Simulation summary

Within HSE, a calcium–germanium defect pair (Ca_Zr–Ge_Zr) in baddeleyite (zirconia) (remark: the host may rearrange around Ca_Zr–Ge_Zr(0); the host may rearrange around Ca_Zr(0)) is found to have a binding energy of the complex (Fermi level at the host's own trapped hole's level, energy released on pairing) of 0.52 eV and a binding energy of the complex (neutral defects, energy released on pairing) of 0.93 eV.
Ba on Hf's site next to Lu on Hf's site in monoclinic HfO2 in P21/c was studied in HSE (remark: the host may rearrange around Ba_Hf–Lu_Hf(0); the host may rearrange around Ba_Hf(+1); a lower state of Ba_Hf(+1) may be missing), where its binding energy of the complex (Ba_Hf^1+ + Lu_Hf^1- ⇌ (Ba_Hf-Lu_Hf)^0, energy released on pairing) equals 0.44 eV.
A hafnium–sulfur defect pair (Hf_Si–S_O) in quartz (silica) in No. 154 was studied in PBE0, where its binding energy of the complex (Hf_Si^0 + S_O^1+ ⇌ (Hf_Si-S_O)^1+, energy released on pairing) equals 0.70 eV and its binding energy of the complex (Hf_Si^0 + S_O^0 ⇌ (Hf_Si-S_O)^0, energy released on pairing) equals 0.12 eV.
An arsenic–beryllium defect pair (As_N–Be_i) in hexagonal gallium nitride was studied in HSE, where its binding energy of the complex (Fermi energy at the valence band edge, energy released on pairing) equals -0.30 eV and its binding energy of the complex (Fermi energy at mid-gap, energy released on pairing) equals 0.10 eV.
Within HSE, a gallium–scandium defect pair (Ga_Al–Sc_Al) in wurtzite aluminum nitride in No. 186 is found to have a binding energy of the complex (Ga_Al^0 + Sc_Al^0 ⇌ (Ga_Al-Sc_Al)^0, energy released on pairing) of -0.01 eV.
O on S's site next to P on S's site in 2H-MoS2 in P63/mmc was studied in r²SCAN, where its binding energy of the complex (O_S^0 + P_S^1- ⇌ (O_S-P_S)^1-, energy released on pairing) equals -0.02 eV.
Within r²SCAN, a copper–nitrogen defect pair (Cu_Ga–N_As) in zinc-blende gallium arsenide in No. 216 is found to have a binding energy of the complex (Cu_Ga^1- + N_As^0 ⇌ (Cu_Ga-N_As)^1-, energy released on pairing) of 0.17 eV and a binding energy of the complex (Cu_Ga^2- + N_As^0 ⇌ (Cu_Ga-N_As)^2-, energy released on pairing) of 0.20 eV.
Within HSE, P on C's site next to a vacancy of Si in 4H-SiC in P63mc (remark: P_C–v_Si(0) can rearrange into a lower defect; P_C–v_Si can rearrange into a lower defect; v_Si can rearrange into a lower defect) is found to have a binding energy of the complex (Fermi energy at the valence band edge, energy released on pairing) of 1.36 eV, a binding energy of the complex (Fermi energy at mid-gap, energy released on pairing) of 2.66 eV and a binding energy of the complex (neutral defects, energy released on pairing) of 4.50 eV.
As on Te's site next to As on Te's site in zinc-blende CdTe in F-43m was studied in HSE (remark: the host may rearrange around As_Te(+1)), where its binding energy of the complex (As_Te^1+ + As_Te^1+ ⇌ (As_Te-As_Te)^2+, energy released on pairing) equals 0.77 eV.
An aluminum–silicon defect pair (Al_Si–Si_i) in diamond cubic silicon was studied in HSE (remark: Al_Si–Si_i(+2) has rearranged away from the named sites), where its binding energy of the complex (Fermi energy at the valence band edge, energy released on pairing) equals 2.10 eV.
A nitrogen–vacancy defect pair (N_O–V_Zn) in monoclinic IGZO in No. 10 (long-range-ordered alloy) was studied in PBE0 (remark: N_O–v_Zn can rearrange into a lower defect), where its binding energy of the complex (N_O^0 + V_Zn^2- ⇌ (N_O-V_Zn)^2-, energy released on pairing) equals 0.14 eV.
A nitrogen–vacancy defect pair (N_O–V_La) in hexagonal lanthanum oxide in No. 164 was studied in HSE (remark: N_O–v_La(+4) may not be converged; the host may rearrange around N_O(+7); N_O(+7) may not be converged; the host may rearrange around v_La(0)), where its binding energy of the complex (Fermi level at the host's own trapped hole's level, energy released on pairing) equals 3.59 eV.
A lanthanum–tungsten defect pair (La_Hf–W_Hf) in monoclinic ordered Hf0.5Zr0.5O2 in No. 7 (long-range-ordered alloy) was studied in HSE, where its binding energy of the complex (La_Hf^0 + W_Hf^2+ ⇌ (La_Hf-W_Hf)^2+, energy released on pairing) equals 0.25 eV, its binding energy of the complex (La_Hf^1- + W_Hf^2+ ⇌ (La_Hf-W_Hf)^1+, energy released on pairing) equals 0.51 eV, its binding energy of the complex (La_Hf^1- + W_Hf^1+ ⇌ (La_Hf-W_Hf)^0, energy released on pairing) equals 0.32 eV, its binding energy of the complex (La_Hf^1- + W_Hf^0 ⇌ (La_Hf-W_Hf)^1-, energy released on pairing) equals 0.06 eV and its binding energy of the complex (La_Hf^1- + W_Hf^1- ⇌ (La_Hf-W_Hf)^2-, energy released on pairing) equals 0.00 eV.
An indium–indium defect pair (In_Ge–In_Ge) in germanium-I was studied in r²SCAN, where its binding energy of the complex (In_Ge^1- + In_Ge^1- ⇌ (In_Ge-In_Ge)^2-, energy released on pairing) equals -0.70 eV.
Within r²SCAN, an oxygen–hydrogen defect pair (O_N–H_i) in beta-silicon nitride (remark: the host may rearrange around O_N–H_i(0)) is found to have a binding energy of the complex (O_N^1+ + H_i^1- ⇌ (O_N-H_i)^0, energy released on pairing) of 2.68 eV.
A nitrogen–oxygen defect pair (N_Se–O_Se) in 2H-tungsten diselenide was studied in HSE, where its binding energy of the complex (Fermi energy at the valence band edge, energy released on pairing) equals 0.03 eV, its binding energy of the complex (Fermi energy at mid-gap, energy released on pairing) equals 0.18 eV, its binding energy of the complex (Fermi energy at the conduction band edge, energy released on pairing) equals 0.18 eV and its binding energy of the complex (neutral defects, energy released on pairing) equals 0.03 eV.